{"compound": "Bi2GeTe4", "space_group": "R-3m", "method": "r2SCAN+rVV10", "total (electronic + ionic) dielectric constant": 420}
{"compound": "Na2CuSbCl6", "space_group": "R3", "method": "r2SCAN+rVV10", "total (electronic + ionic) dielectric constant": 8}
{"compound": "Li₂MoO₄", "space_group": "I4̄2m, no. 121", "method": "r2SCAN", "total (electronic + ionic) dielectric constant": 5, "experimental value": "Li2MoO4 (R-3): static permittivity 5.61 (ceramic, microwave, cold sintered, 95.7% dense)"}
{"compound": "arsenolite (As₄O₆)", "method": "r2SCAN", "total (electronic + ionic) dielectric constant": 4, "experimental value": "static permittivity 3.3 (senarmontite type)"}
{"compound": "InAlTe2", "space_group": "Pmn21", "method": "r2SCAN+rVV10", "total (electronic + ionic) dielectric constant": 17}
{"compound": "2H-WSe₂", "method": "r2SCAN+rVV10", "total (electronic + ionic) dielectric constant": 12, "experimental value": "static permittivity 16 (in the basal plane)"}
{"compound": "Si₂O(PO₄)₂", "space_group": "C2/m, no. 12", "method": "r2SCAN", "total (electronic + ionic) dielectric constant": 5}
{"compound": "LiV₂TcO₉", "space_group": "P4/n, no. 85", "method": "r2SCAN", "total (electronic + ionic) dielectric constant": 21}
{"compound": "Rb₂W₂O₇", "space_group": "P2₁/c, no. 14", "method": "r2SCAN", "total (electronic + ionic) dielectric constant": 14}
{"compound": "CsAuO", "space_group": "I4/mmm", "method": "r2SCAN", "total (electronic + ionic) dielectric constant": 7}
{"compound": "LuCuTeSe", "space_group": "P3m1", "method": "r2SCAN", "total (electronic + ionic) dielectric constant": 16}
{"compound": "MoO₂Cl₂", "space_group": "Cc, no. 9", "method": "r2SCAN+D4", "total (electronic + ionic) dielectric constant": 6}
{"compound": "PbLaAgCl₆", "space_group": "P3, no. 143", "method": "r2SCAN+rVV10", "total (electronic + ionic) dielectric constant": 18}
{"compound": "beta-ZrNI", "method": "r2SCAN+rVV10", "total (electronic + ionic) dielectric constant": 12}
{"compound": "RbScO₂", "space_group": "R3̄m, no. 166", "method": "r2SCAN", "total (electronic + ionic) dielectric constant": 17}
{"compound": "BiInTe3", "space_group": "R3m", "method": "r2SCAN+rVV10", "total (electronic + ionic) dielectric constant": 24}
{"compound": "NaLiI2", "space_group": "Pna21", "method": "r2SCAN+rVV10", "total (electronic + ionic) dielectric constant": 4}
{"compound": "NbReO₆", "space_group": "R3, no. 146", "method": "r2SCAN", "total (electronic + ionic) dielectric constant": 66}
{"compound": "YCuTe₂", "space_group": "P3m1, no. 156", "method": "r2SCAN+rVV10", "total (electronic + ionic) dielectric constant": 17}
{"compound": "Sc₂Ge₂O₇", "space_group": "I4̄2d, no. 122", "method": "r2SCAN", "total (electronic + ionic) dielectric constant": 28}
{"compound": "TlICl", "space_group": "I4/mmm, no. 139", "method": "r2SCAN+rVV10", "total (electronic + ionic) dielectric constant": 15}
{"compound": "LiCuZrS3", "space_group": "Cmc21", "method": "r2SCAN", "total (electronic + ionic) dielectric constant": 63}
{"compound": "Li₃Sn₂Cl₇", "space_group": "Cm, no. 8", "method": "PBEsol", "total (electronic + ionic) dielectric constant": 43}
{"compound": "insoluble anhydrite (CaSO₄)", "method": "r2SCAN", "total (electronic + ionic) dielectric constant": 7, "experimental value": "static permittivity 6.5 (anhydrite, at MHz frequencies)"}
{"compound": "NaAsF6", "space_group": "P312", "method": "r2SCAN", "total (electronic + ionic) dielectric constant": 4}
{"compound": "LuMgF₅", "space_group": "P2₁2₁2₁, no. 19", "method": "r2SCAN", "total (electronic + ionic) dielectric constant": 9}
{"compound": "ZrSnS4", "space_group": "P2/m", "method": "r2SCAN+rVV10", "total (electronic + ionic) dielectric constant": 31}
{"compound": "AgAlI₄", "space_group": "I4₁/a, no. 88", "method": "r2SCAN+rVV10", "total (electronic + ionic) dielectric constant": 6}
{"compound": "BaTeO₃", "space_group": "P2₁/m, no. 11", "method": "HSE06", "total (electronic + ionic) dielectric constant": 16, "experimental value": "BaTeO3 (phase not stated): static permittivity 10 (ceramic, microwave frequency)"}
{"compound": "La₄Ti₃O₁₂", "space_group": "R3̄, no. 148", "method": "r2SCAN", "total (electronic + ionic) dielectric constant": 59}
{"compound": "NaGeP", "space_group": "R3m, no. 160", "method": "r2SCAN+rVV10", "total (electronic + ionic) dielectric constant": 13}
{"compound": "CaI₃(SCN)", "space_group": "Pmn2₁, no. 31", "method": "r2SCAN+rVV10", "total (electronic + ionic) dielectric constant": 18}